Q: What does DFT (r2SCAN) give for B substituting for Si at the coincidence interface of B20 CoSi(001) with N-terminated TiN(111) (substituting for Si 1.8 Å from the interface plane, one solute atom per 1.15 nm², matched at 6:15 surface cells, rotated by 0°, TiN strained by 1.5% and -2.4%) (remark: not checked against measurements; an idealized interface, with no sites tried inside the TiN; r2SCAN probably overstates its magnetism; may not be fully relaxed; the host has moments that may be an artifact; the interface was relaxed in a higher electronic state)?
A: The solute segregation energy, referenced to a substitutional site in bulk CoSi (negative values favour segregation) is -0.63 eV.